DFT results

r2SCAN meta-GGA gives Sc$_4$CoNi$_2$Cu (space group R$\bar{3}$m) a plasma frequency of 2.77 eV, a rms Fermi velocity of 3.10 ×10⁵ m/s, a resistivity times mean free path of 21.6 ×10⁻¹⁶ Ω m², a lowest plasma frequency of 1.79 eV, a highest plasma frequency of 3.14 eV and a resistivity times mean free path along best axis of 17.0 ×10⁻¹⁶ Ω m². r2SCAN meta-GGA predicts that Mg$_4$RhPt$_2$ (space group R$\bar{3}$m) has a plasma frequency of 4.48 eV, a rms Fermi velocity of 7.02 ×10⁵ m/s, a resistivity times mean free path of 17.9 ×10⁻¹⁶ Ω m², a lowest plasma frequency of 4.39 eV, a highest plasma frequency of 4.53 eV and a resistivity times mean free path along best axis of 17.8 ×10⁻¹⁶ Ω m².